First-principles data

Crystal	Case	Functional	Remark	I<sub>IR</sub> per cell (E ⊥ surface) [km/mol]
amorphous SiO2 with 4.1 OH per nm²	band of the Hf-O stretch of OH bonded to Hf (mixed with the motion of the slab's own bonds; the higher in wavenumber of 2 such; one mode per cell) at the reacting site before the step O-H* + O-Hf(OH)3* → (O)2Hf(OH)2* + H2O (earlier: HfCl4 binds at O-H and loses Cl as HCl, then H2O replaces the grafted group's Cl with OH, releasing HCl (three times)), 1.5 nm² cell	rev-vdW-DF2	not checked against measurements; one small patch, and a learned potential made the glass; less sure, as it couples to atoms that were held	210